First-principles data

The (001) face of tetragonal TaGeSb (P4/nmm) was studied in PBE, where its barrier to splitting gaseous H2 in PBE equals 1.19 eV, its transition-state energy for splitting H2 in PBE equals 1.19 eV and its energy of H2's fragments side by side in PBE equals 0.47 eV.